Calculations on BiNbO4 (Cmc2_1, #36) with r2SCAN yield a lattice constant a of 3.915 Å, a lattice constant b of 15.10 Å, a lattice constant c of 5.644 Å, a density of 7.282 g/cm³, a mean distance to the nearest neighbour of 2.014 Å and a shortest distance between two atoms of 1.849 Å. Experimentally, BiNbO4 (phase not stated) has a density of 7.297 g/cm³ (from XRD lattice parameters).
Calculations on boron substituting for carbon in C2IKN2 (C2/m, #12) (1 out of 8) with PBEsol (remark: doubtful: the cell isn't fully relaxed) yield a calculated widest gap near the Fermi level of 3.739 eV and a calculated gap between filled and empty levels of 0.372 eV.
Calculations on nickel substituting for palladium in PdV7 (I4/mmm, #139) (1 out of 4) with HSE06 yield a density of states within about 0.4 eV of the Fermi level of 0.684 states/eV per atom.
Calculations on the (10-11) surface of Ca4S3 (R-3m) (10.2 Å film) with HSEsol (remark: doubtful: it includes the strain energy of another functional's geometry) yield a surface energy of 1.07 J/m2.
Calculations on As5Sc6Se (C2/m, #12) with r2SCAN yield an energy of formation of -1.70 eV/atom.
With r²SCAN+rVV10, we obtain for HfNi2Rh (P4/mmm, #123) a density of states within about 0.4 eV of the Fermi level of 0.536 states/eV per atom, a spin polarisation near the Fermi level of -47.55 % and a largest spin moment on one atom of 0.340 μB.
Calculations on IrMgRuSn (F-43m, #216) with PBEsol yield an energy of formation of -0.28 eV/atom.
Calculations on the (11-20) surface of Rb2NaRhCl6 (P-3m1) (10.4 Å film) with HSE06 yield a calculated band gap of 3.19 eV.
With LDA, we obtain for HfNiSi3Ti (Pm, #6) a density of states within about 0.4 eV of the Fermi level of 0.676 states/eV per atom.
Calculations on Cl3KMn (P2_1/m, #11) with HISS (remark: not the ground state) yield a calculated band gap of 5.71 eV.
With HSE06+D3, we obtain for a sheet of LiAlP2S6 (C2/c) (1 layer) a cleavage energy of 0.19 J/m2.
Calculations on ordered AlP0.5Sb0.5 (R-3m, #166) with LDA yield a density of states within about 0.4 eV of the Fermi level of 0.348 states/eV per atom.
With LDA, we obtain for a (001) slab of KLiO (Cmce, #64) (12.8 Å slab) (remark: doubtful: it includes the strain energy of another functional's geometry) a surface energy of 0.97 J/m2.
With PBEsol, we obtain for the (101) surface of Rh2In2Sn (P4/mbm) (11.4 Å film) a surface energy of 1.26 J/m2.
Calculations on Sb2SnSrZn (Cmc2_1, #36) with PBEsol yield an energy of formation of -0.41 eV/atom.
Calculations on a (11-20) slab of N2TaY (P6_3/mmc, #194) (7.9 Å slab) with vdW-DF3-opt1 yield a density of states within about 0.2 eV of the Fermi level of 0.387 states/eV per atom.
Calculations on zirconium substituting for tungsten in Al2WZn (I-4m2, #119) (1 out of 9) with PET-OMAD-S (machine-learned potential) yield a substitution energy of -0.74 eV.
With PET-OMat-S (machine-learned potential), we obtain for Ba4Ca3Sr2 (C2/m, #12) an energy of formation of 0.03 eV/atom.
Calculations on ScHfN2 (R-3m) with r2SCAN yield a lattice constant a of 3.188 Å, a lattice constant c of 15.63 Å, a density of 9.104 g/cm³, a mean distance to the nearest neighbour of 2.248 Å and a shortest distance between two atoms of 2.240 Å.
Calculations on a two-dimensional (2D) nanosheet of MoS4V (Cm, #8) (N = 2 layers) with HSE12 yield a density of states within about 0.2 eV of the Fermi level of 0.244 states/eV per atom.
With r2SCAN, we obtain for Ir substituting for Co (site 2 of 4) in Co3Pd2 (P-6m2) (16.7% Ir) a lattice constant a of 2.660 Å, a lattice constant c of 21.20 Å, a mean distance from the doped site to its 12 nearest neighbours of 2.714 Å and a change in volume per atom of 2.410 %.
With r²SCAN+rVV10, we obtain for a (11-20) slab of Al3CoCu2 (P3m1, #156) (5.4 Å slab) a work function of 4.32 eV.
Calculations on a film with its surfaces parallel to the (0001) planes of Co2NiTa (ca. 12 Å thick, in the ordered crystal's own setting) with PBEsol yield a lattice constant a of 5.112 Å, a mean distance to the nearest neighbour of 2.483 Å and a height between the outermost atoms of 10.28 Å.
Calculations on the (110) surface of CoPtCu (P4mm) (3.8 Å film) with HSE06 yield a net moment of 0.78 μB/atom.